Simulation summary

the gas-phase dissociative electron attachment e⁻ + ZnCl2(PH3) → ZnCl(PH3) + Cl⁻ by ωB97M-V//ωB97X-D3(BJ) (remark: not checked against measurements) → thermochemical threshold energy at 0 K 0.96 eV
gas-phase dissociative electron attachment e⁻ + GaMe2(dmp) → GaMe2⁻ + dmp, dmp: 3-dimethylaminopropyl by B2GP-PLYP-D3(BJ)//ωB97X-D3(BJ) (remark: not checked against measurements) → thermochemical threshold energy at 0 K 2.96 eV
gas-phase EI fragmentation ZnCl₂ + e⁻ → [ZnCl]⁺ + Cl + 2e⁻ by r2SCAN-D4//ωB97X-D3(BJ) (remark: not checked against measurements) → thermochemical threshold energy at 0 K 13.49 eV
gas-phase ion-pair formation e⁻ + Si(allyl)Cl3 → SiCl3⁻ + allyl⁺ + e⁻ by r2SCAN-D4//ωB97X-D3(BJ) (remark: not checked against measurements) → thermochemical threshold energy at 0 K 8.51 eV
gas-phase dissociative electron attachment e⁻ + TiCpBr3 → TiCpBr2⁻ + Br by r2SCAN-D4//ωB97X-D3(BJ) (remark: not checked against measurements) → thermochemical threshold energy at 0 K 1.68 eV
gas-phase dissociative electron attachment e⁻ + CH2(SiMe3)2 → CH2SiMe3 + SiMe3⁻, parent molecule: bis(trimethylsilyl)methane by CCSD(T)//ωB97X-D3(BJ) (remark: not checked against measurements) → thermochemical threshold energy at 0 K 3.04 eV
the gas-phase dissociative electron attachment e⁻ + SeO3 → SeO2 + O⁻ by ωB97M-V//ωB97X-D3(BJ) (remark: not checked against measurements) → thermochemical threshold energy at 0 K 0.47 eV
gas-phase ion-pair formation e⁻ + SnMe2Et → SnMe2⁻ + C2H5⁺ + e⁻ by r2SCAN-D4//ωB97X-D3(BJ) (remark: not checked against measurements) → thermochemical threshold energy at 0 K 8.81 eV
gas-phase ion-pair dissociation e⁻ + H₂CN → CH₂⁻ + N⁺ + e⁻, parent molecule: methaniminyl radical by r2SCAN-D4//ωB97X-D3(BJ) (remark: not checked against measurements) → thermochemical threshold energy at 0 K 20.50 eV
the gas-phase dissociative electron attachment e⁻ + CoCp(CO)(NH3) → CoCp(NH3)⁻ (as loosely held pieces) + CO by PBE0-D3(BJ)//ωB97X-D3(BJ) (remark: not checked against measurements; a ground state's spin is unsure; a structure keeps a stray imaginary mode) → thermochemical threshold energy at 0 K 1.72 eV
gas-phase EI fragmentation WHCl + e⁻ → [WH]⁺ + Cl + 2e⁻ by ωB97M-V//ωB97X-D3(BJ) (remark: not checked against measurements) → thermochemical threshold energy at 0 K 12.36 eV
gas-phase dissociative ionization e⁻ + SiH(NHtBu)2 → Si(NHtBu)2⁺ + H + 2 e⁻ by r2SCAN-D4//ωB97X-D3(BJ) (remark: not checked against measurements) → thermochemical threshold energy at 0 K 8.99 eV
gas-phase NH₂⁺ formation via e⁻ + SiCl₂(NH₂)₂ → SiCl₂(NH₂) + NH₂⁺ + 2e⁻ by B2GP-PLYP-D3(BJ)//ωB97X-D3(BJ) (remark: not checked against measurements) → thermochemical threshold energy at 0 K 15.78 eV
Br-loss channel forming WBr₄⁻ in DEA to gaseous WBr₅ by B2GP-PLYP-D3(BJ)//ωB97X-D3(BJ) (remark: not checked against measurements) → thermochemical threshold energy at 0 K 0.10 eV
gas-phase dissociative electron attachment e⁻ + AlEtCl → AlEt + Cl⁻ by CCSD(T)//ωB97X-D3(BJ) (remark: not checked against measurements) → thermochemical threshold energy at 0 K 0.08 eV
gas-phase dissociative electron attachment e⁻ + GaMeCl2 → GaCl2 + CH3⁻ by CCSD(T)//ωB97X-D3(BJ) (remark: not checked against measurements) → thermochemical threshold energy at 0 K 3.21 eV
gas-phase ion-pair formation e⁻ + SbPhCl2 → SbPhCl⁺ + Cl⁻ + e⁻ by ωB97M-V//ωB97X-D3(BJ) (remark: not checked against measurements) → thermochemical threshold energy at 0 K 7.22 eV
gas-phase dissociative electron attachment e⁻ + Mo(tBu)F5 → Mo(tBu)F4 + F⁻ by PBE0-D3(BJ)//ωB97X-D3(BJ) (remark: not checked against measurements) → thermochemical threshold energy at 0 K 0.01 eV
gas-phase dissociative ionization e⁻ + Zr(OiPr)4 → Zr(OiPr)3 + OiPr⁺ (rearranged) + 2 e⁻ by PBE0-D3(BJ)//ωB97X-D3(BJ) (remark: not checked against measurements) → thermochemical threshold energy at 0 K 10.43 eV
gas-phase ion-pair formation e⁻ + PtCp(OH) → Pt(OH)⁻ + Cp⁺ + e⁻ by PBE0-D3(BJ)//ωB97X-D3(BJ) (remark: not checked against measurements) → thermochemical threshold energy at 0 K 9.89 eV
dissociative (e,2e) reaction of gas-phase SnCl(NH₂)₃ leading to neutral Sn(NH₂)₃ and the Cl⁺ ion by CCSD(T)//ωB97X-D3(BJ) (remark: not checked against measurements) → thermochemical threshold energy at 0 K 16.85 eV
gas-phase dissociative ionization e⁻ + Cu(dmap)2 → Cu(dmap)⁺ + dmap + 2 e⁻, dmap: 1-dimethylamino-2-propoxo by r2SCAN-D4//ωB97X-D3(BJ) (remark: not checked against measurements) → thermochemical threshold energy at 0 K 10.45 eV
the gas-phase ion-pair formation e⁻ + IrF4 → IrF3⁺ + F⁻ + e⁻ by r2SCAN-D4//ωB97X-D3(BJ) (remark: not checked against measurements; includes a large, rough spin-orbit shift; a ground state's spin is unsure) → thermochemical threshold energy at 0 K 11.63 eV
gas-phase EI fragmentation InHF + e⁻ → [InF]⁺ + H + 2e⁻ by r2SCAN-D4//ωB97X-D3(BJ) (remark: not checked against measurements) → thermochemical threshold energy at 0 K 10.72 eV